When the gas-phase dissociation La(SMe)3⁻ → La(SMe)2 + SMe⁻ is calculated with ωB97M-V//ωB97X-D3(BJ) (remark: not checked against measurements), the dissociation energy at 0 K is 2.97 eV.

We ran ωB97M-V//ωB97X-D3(BJ) on the gas-phase dissociation WCp2⁺ → WCp⁺ + Cp (remark: not checked against measurements; a ground state's spin is unsure) and found that its dissociation energy at 0 K is 6.52 eV.

We ran ωB97M-V//ωB97X-D3(BJ) on the gas-phase dissociation InCl3(thf)⁻ (in loosely held pieces) → InCl2(thf)⁻ + Cl (thf: tetrahydrofuran) (remark: not checked against measurements) and found that its dissociation energy at 0 K is 2.72 eV.

When the gas-phase dissociation Co(allyl)(CO)⁺ → Co(allyl) + CO⁺ is calculated with ωB97M-V//ωB97X-D3(BJ) (remark: not checked against measurements; spin-contaminated), the dissociation energy at 0 K is 9.12 eV.

When the dissociation of gas-phase OsOCl⁺ into OsCl⁺ and O is calculated with ωB97M-V//ωB97X-D3(BJ) (remark: not checked against measurements; a ground state's spin is unsure), the dissociation energy at 0 K is 5.04 eV.

When the dissociation of gas-phase NbBr₄⁺ into NbBr₃⁺ and Br is calculated with ωB97M-V//ωB97X-D3(BJ) (remark: not checked against measurements), the dissociation energy at 0 K is 3.55 eV.

We ran ωB97M-V//ωB97X-D3(BJ) on the gas-phase dissociation ZnCl(OH)⁺ → Zn(OH)⁺ + Cl (remark: not checked against measurements) and found that its dissociation energy at 0 K is 2.05 eV.

We ran ωB97M-V//ωB97X-D3(BJ) on the gas-phase dissociation Si2H5Cl⁻ → Si2H5⁻ + Cl (parent molecule: chlorodisilane) (remark: not checked against measurements) and found that its dissociation energy at 0 K is 2.83 eV.

When the gas-phase dissociation In(allyl)⁻ → In⁻ + allyl is calculated with ωB97M-V//ωB97X-D3(BJ) (remark: not checked against measurements; an atom's spin-orbit lowering may be too small), the dissociation energy at 0 K is 1.79 eV.

When the gas-phase dissociation TaF5(NH3)⁺ (in loosely held pieces) → TaF5 + NH3⁺ is calculated with ωB97M-V//ωB97X-D3(BJ) (remark: not checked against measurements), the dissociation energy at 0 K is 0.72 eV.

We ran ωB97M-V//ωB97X-D3(BJ) on the gas-phase reaction SbH₂F⁻ → SbH₂ + F⁻ (remark: not checked against measurements) and found that its dissociation energy at 0 K is 1.34 eV.

When the gas-phase dissociation TaCl3(OEt)⁺ → TaCl2(OEt)⁺ + Cl is calculated with ωB97M-V//ωB97X-D3(BJ) (remark: not checked against measurements), the dissociation energy at 0 K is 4.70 eV.

When the gas-phase dissociation FeBr(CO)3⁺ → FeBr(CO)2⁺ + CO is calculated with ωB97M-V//ωB97X-D3(BJ) (remark: not checked against measurements; far from the other functionals), the dissociation energy at 0 K is 0.80 eV.

When formation of the P(SH)⁻ product ion from gas-phase P(SH)₂⁻ by SH loss is calculated with ωB97M-V//ωB97X-D3(BJ) (remark: not checked against measurements), the dissociation energy at 0 K is 3.17 eV.

When the gas-phase release of a singly charged fluorine cation from CHF₂CN⁺ to form CHFCN (parent molecule: difluoroacetonitrile) is calculated with ωB97M-V//ωB97X-D3(BJ) (remark: not checked against measurements), the dissociation energy at 0 K is 8.97 eV.

When the gas-phase dissociation Mo(NtBu)2⁺ → Mo(NtBu)⁺ + NtBu is calculated with ωB97M-V//ωB97X-D3(BJ) (remark: not checked against measurements), the dissociation energy at 0 K is 4.29 eV.

When the gas-phase reaction RuI⁻ → Ru⁻ + I is calculated with ωB97M-V//ωB97X-D3(BJ) (remark: not checked against measurements; includes a large, rough spin-orbit shift; an atom's spin-orbit lowering may be too small), the dissociation energy at 0 K is 3.23 eV.

We ran ωB97M-V//ωB97X-D3(BJ) on the gas-phase dissociation In(OiPr)3⁻ → In(OiPr)2 + OiPr⁻ (remark: not checked against measurements) and found that its dissociation energy at 0 K is 2.81 eV.

When the gas-phase dissociation InFI2⁺ → InI2⁺ + F is calculated with ωB97M-V//ωB97X-D3(BJ) (remark: not checked against measurements), the dissociation energy at 0 K is 2.08 eV.

We ran ωB97M-V//ωB97X-D3(BJ) on the gas-phase dissociation InMe2(SiMe3)⁻ → InMe2⁻ + SiMe3 (remark: not checked against measurements) and found that its dissociation energy at 0 K is 1.92 eV.

When the gas-phase dissociation InCl(NMe2)2⁻ → In(NMe2)2⁻ + Cl is calculated with ωB97M-V//ωB97X-D3(BJ) (remark: not checked against measurements), the dissociation energy at 0 K is 3.30 eV.

When the gas-phase dissociation RhCp(CO)(NCMe)⁺ → RhCp(CO) + MeCN⁺ (NCMe: acetonitrile) is calculated with ωB97M-V//ωB97X-D3(BJ) (remark: not checked against measurements; a ground state's spin is unsure), the dissociation energy at 0 K is 7.11 eV.

We ran ωB97M-V//ωB97X-D3(BJ) on the gas-phase dissociation SnH3(iPr)⁻ → SnH3⁻ + iPr (remark: not checked against measurements; the ion is at best metastable) and found that its dissociation energy at 0 K is 0.15 eV.

We ran ωB97M-V//ωB97X-D3(BJ) on the gas-phase release of a singly charged bromine cation from IrBr(CO)₂⁺ to form Ir(CO)₂ (remark: not checked against measurements; includes a large, rough spin-orbit shift) and found that its dissociation energy at 0 K is 5.74 eV.

When the gas-phase dissociation SiCl3(Me-amd)⁻ → SiCl2(Me-amd) + Cl⁻ (Me-amd: N,N'-dimethylacetamidinato) is calculated with ωB97M-V//ωB97X-D3(BJ) (remark: not checked against measurements), the dissociation energy at 0 K is 1.42 eV.

When removal of a neutral NH₂ fragment from GeCl₃(NH₂)⁺ in vacuum to leave GeCl₃⁺ is calculated with ωB97M-V//ωB97X-D3(BJ) (remark: not checked against measurements), the dissociation energy at 0 K is 2.10 eV.

When BH⁻ formation by gas-phase elimination of atomic H from BH₂⁻ is calculated with ωB97M-V//ωB97X-D3(BJ) (remark: not checked against measurements; a ground state's spin is unsure), the dissociation energy at 0 K is 3.59 eV.

We ran ωB97M-V//ωB97X-D3(BJ) on the gas-phase dissociation Se(NCO)2⁺ → Se(NCO)⁺ + NCO (remark: not checked against measurements) and found that its dissociation energy at 0 K is 2.69 eV.

We ran ωB97M-V//ωB97X-D3(BJ) on the gas-phase dissociation MoO2Cl(OEt)⁺ → MoO2Cl + OEt⁺ (rearranged) (remark: not checked against measurements; the ion is at best metastable) and found that its dissociation energy at 0 K is -0.09 eV.

We ran ωB97M-V//ωB97X-D3(BJ) on the gas-phase release of a singly charged hydrogen cation from BH₂Br⁺ to form BHBr (remark: not checked against measurements) and found that its dissociation energy at 0 K is 7.24 eV.

We ran ωB97M-V//ωB97X-D3(BJ) on H₂O loss from the weakly bound gas-phase complex ZnCl₂(OH₂)⁻ to give ZnCl₂⁻ (remark: not checked against measurements) and found that its dissociation energy at 0 K is 0.45 eV.

We ran ωB97M-V//ωB97X-D3(BJ) on the gas-phase dissociation SiMe2I2⁻ → SiMeI2 + CH3⁻ (remark: not checked against measurements) and found that its dissociation energy at 0 K is 4.52 eV.